Simulation summary

Calculations on Hf on Al's site in InAlP2 [P-4m2] with r²SCAN yield a distance from the Hf atom to its nearest neighbour, P (charge 0) of 2.51 Å and a displacement of the Hf atom from the lattice site (charge 0) of 0.02 Å.